Simulation summary

Y₁₂Co₅Cu₂ (space group Imm2) / DFT (r2SCAN) / computed bandgap energy 0.00 eV